| Formula | Space group | Functional | Formation energy [eV per atom] |
|---|---|---|---|
| wurtzite BeSe | P63mc | revPBE | -0.71 |
| ScAlTa2O8 (scandium aluminum tantalum oxide) | #3 | rSCAN | -3.37 |